We ran r2SCAN with half a core hole on an O atom (neighbours Ga at 1.92 Å (which has 4 O), Zn at 1.96 Å (4 O), Zn at 2.07 Å (4 O), Zn at 2.08 Å (4 O); 2.9 Å from the defect) at an O vacancy (charge +2; the missing O was bonded to 2 In and 2 Zn; nearest metals In at 2.4 Å, Zn at 2.4 Å, In at 2.4 Å, Zn at 2.5 Å and Zn at 3.2 Å) in amorphous InGaZnO4 (cooled at 270 K/ps) (1 eV broadening, energy scale calibrated to ZnO's measured peak) (remark: not checked against measurements; a learned potential made the glass) and found that its O K-edge XANES peak cross-section (only peak) is 1.48 Mb.